Formula, Theory, Remark, Result
Zn diffusion along the (10-12)[1-210] symmetric tilt grain boundary in hcp Ru, RPBE, the same calculation in r2SCAN missed its lab check, total activation energy for diffusion along [1-210] 3.26 eV; total activation energy for diffusion along [10-1-1] 3.61 eV
tantalum grain-boundary diffusion along the CSL Σ5 (310)[001] symmetric tilt boundary in face-centred cubic rhodium, PBEsol, the same calculation in r2SCAN missed its lab check, "total activation energy for diffusion along [001] 1.74 eV; total activation energy for diffusion along [1-30] 1.92 eV; change in diffusion activation energy from bulk to boundary (direction of lowest activation energy) -2.31 eV; Q_gb − Q_v + E_seg (minimum over directions, E_seg < 0 for segregation) -2.53 eV"
O diffusion along the bcc Mo Σ3[1-10](111) STGB, RPBE, the same calculation in r2SCAN missed its lab check, total activation energy for diffusion along [1-10] 1.45 eV; total activation energy for diffusion along [11-2] 1.45 eV
boundary diffusion of Hf in fcc Cu along the Σ11 (113)[1-10] symmetric tilt boundary, RPBE, the same calculation in r2SCAN missed its lab check, "total activation energy for diffusion along [1-10] 1.24 eV; total activation energy for diffusion along [33-2] 1.45 eV; change in diffusion activation energy from bulk to boundary (direction of lowest activation energy) -0.21 eV; Q_gb − Q_v + E_seg (minimum over directions, E_seg < 0 for segregation) -0.53 eV"